DFT results

Within a mean-field microkinetic model on r²SCAN+rVV10//rev-vdW-DF2 (worse than guessing on published processes), ruthenium thermal ALD on the Ru(0001) surface with alternating exposures to Ru(C6H6)(trimethylenemethane) and H2 (doses: 10 Pa for 2 s then 100 Pa for 10 s, with 5 s purges, tmm: trimethylenemethane) (remark: this model missed its lab check; the model has no sink for the precursor's carbon, so any that stays limits growth; no sign that the precursor is stable) is found to have an upper temperature limit of the ALD window (scanned from 50 to 400 °C) of 400 °C.